Compound & Case & Method & Remark & net Cu deposition per ALD cycle at 200 °C [atoms/nm²] \\
\hline
Cu(111) surface under thermal ALD of Cu with [CuCl]3, O₂ and NH₃ supplied in turn & doses: 10 Pa for 2 s then 100 Pa for 10 s then 100 Pa for 10 s, with 5 s purges & a mean-field microkinetic model on optB88-vdW//rev-vdW-DF2 (worse than guessing on published processes) & this model missed its lab check; growth may be false or begin too cold, as the functionals may put it too far downhill; saturation is unsure, as dense layers rebuild the surface; no growth of Cu, with solid Cu3N (which is unstable to its elements at 300 °C, and so stands for an impure film) favoured & 0.00 \\